Task: estimate the HSE06 ΔSCF on r2SCAN geometries result for a Ga atom (neighbours O at 1.87, 1.93, 1.98, 1.99 and 2.07 Å; nearest metal Ga at 2.90 Å) in amorphous InGaZnO4 (cooled at 3 K/ps) (defect-free, quenched sample 4) (remark: not checked against measurements; a learned potential made the glass).
Answer: gallium 2p core-level binding energy minus its mean value in the film without defects 0.40 eV